Computed values

* CuAuZn2 (space group I4/mmm): r2SCAN intensity reflection coefficient at 450 nm 58 %, intensity reflection coefficient at 550 nm 60 %, intensity reflection coefficient at 633 nm 77 %, intensity reflection coefficient at 650 nm 82 %
* Zr3GeP (space group Cmcm): r2SCAN intensity reflection coefficient at 450 nm 45 %, intensity reflection coefficient at 550 nm 46 %, intensity reflection coefficient at 633 nm 52 %, intensity reflection coefficient at 650 nm 52 %
* YMg3 (space group Pm-3m): r2SCAN intensity reflection coefficient at 450 nm 43 %, intensity reflection coefficient at 550 nm 49 %, intensity reflection coefficient at 633 nm 57 %, intensity reflection coefficient at 650 nm 59 %
* LaPt2GaSi (space group P4/nmm): r2SCAN intensity reflection coefficient at 450 nm 42 %, intensity reflection coefficient at 550 nm 46 %, intensity reflection coefficient at 633 nm 53 %, intensity reflection coefficient at 650 nm 54 %